DFT results

When the band of the bend of OH bonded to Si (mixed with the Si-O stretch of OH bonded to Si; motion of the slab's own bonds; the higher in wavenumber of 2 such; 2 modes per cell) at the reacting site after the step O-SiMe3* + MoO2Cl2 → O-MoO2Cl* + SiMe3Cl (earlier: SiMe3(NMe2) binds at O-H and loses NMe2 as HNMe2) on α-cristobalite SiO<sub>2</sub>(101) surface with 4.9 single silanol groups per nm² (supercell cross-section 1.6 nm²) is calculated with rev-vdW-DF2 (remark: such values missed their lab check in r2SCAN+rVV10; the product may have lower forms), the intensity-weighted mean harmonic frequency is 959 cm-1.
When the band of the bend of OH bonded to two Hf (the highest in wavenumber of 5 such; one mode per cell) at the reacting site before the step O-H* + MoO2Cl2 → O-MoO2Cl* + HCl on OH-terminated amorphous HfO<sub>2</sub> (6.7 OH nm⁻²) (supercell cross-section 1.2 nm²) is calculated with r²SCAN+rVV10 (remark: such values missed their lab check in r2SCAN+rVV10; one small patch, and a learned potential made the glass), the harmonic vibrational frequency is 929 cm-1 and the harmonic wavenumber after deuteration (H → D) is 691 cm-1.
We ran r²SCAN+rVV10 on the band of the O-H stretch of hydrogen-bonded OH bonded to two Al (the higher in wavenumber of 2 such; one mode per cell) at the reacting site before the step O-H* + HfCl4 → O-HfCl3* + HCl on OH-terminated amorphous Al<sub>2</sub>O<sub>3</sub> (7.2 OH nm⁻²) (supercell cross-section 1.1 nm²) (remark: such values missed their lab check in r2SCAN+rVV10; one small patch, and a learned potential made the glass; other bonds also changed, which the equation doesn't show) and found that its harmonic vibrational frequency is 3563 cm-1 and its harmonic wavenumber after deuteration (H → D) is 2593 cm-1.
When the band of the O-H stretch of hydrogen-bonded OH bonded to Ga (one mode per cell) at the reacting site after the step O-H* + O-AlMe2* → (O)2AlMe* + CH4 (earlier: AlMe3 monomer binds at O-H and loses Me as CH4) on OH-terminated amorphous InGaZnO<sub>4</sub> (6.9 OH nm⁻²) (supercell cross-section 1.2 nm²) is calculated with DFT (PBEsol) (remark: such values missed their lab check in r2SCAN+rVV10; one small patch, and a learned potential made the glass; another conformer than in r2SCAN+rVV10; the product may have lower forms), the harmonic vibrational frequency is 3437 cm-1.